Calculated properties

Crystal, Symmetry, System, Functional, Remark, Typical Si–Si nearest-neighbor distance [angstrom], Typical shortest Si–Ti distance for each Si atom [angstrom], Typical Ti–Ti nearest-neighbor distance [angstrom]
titanium monosilicide (TiSi), "Pnma, No. 62", "Ti randomly substituted for Si, 6.2 per 100 lattice sites, or 12% of the Si sites, begun with parallel moments", GGA-PBEsol, relaxed without spin, 2.40, 2.53, 2.74